Computed values

At the LDA level, a neutral vacant indium site (site 2 of 6) in In6PAs4Sb (P3m1, #156) (36-atom cell) (remark: doubtful: the moment doesn't fit the electron count, so bands are partly filled on this k-mesh) shows a net spin moment of the cell of 0.785 μB and a largest spin moment on one atom of 0.268 μB.
According to HSE06, D024 ZrPd3 has a density of states within about 0.4 eV of the Fermi level of 0.150 states/eV per atom.
According to rSCAN, a cadmium-on-indium substitution (site 1 of 5) in Au-In-Sn compound Au4In5Sn3 (R3m, #160) (20% Cd) has a density of states within about 0.4 eV of the Fermi level of 0.321 states/eV per atom.
According to MACE-MPA-0 (machine-learned potential), AgInTeSe (P21, #4) has a volume of 32 Å³ per atom.
According to r2SCAN, a neutral Ca vacancy in CaAu (Cmcm) (24-atom cell, Au-rich) has a formation energy of 0.6 eV.
At the HSEsol level, neutral nitrogen at an interstitial site in lanthanum scandium carbide (LaScC) (Pmmn, #59) (36-atom cell) shows a density of states within about 0.4 eV of the Fermi level of 0.522 states/eV per atom.
At the PET-OMat-S (machine-learned potential) level, Ge14Sb2Se19 (P1, #1) (middle pair) (remark: doubtful: it includes the strain energy of another functional's geometry) shows an interaction energy of the pair (negative for attraction) of 0.188 eV.
At the LDA level, the (101) facet of Ba-In compound Ba9In4 (I4/m, #87) (16.2 Å film) shows a density of states within about 0.2 eV of the Fermi level of 1.069 states/eV per atom.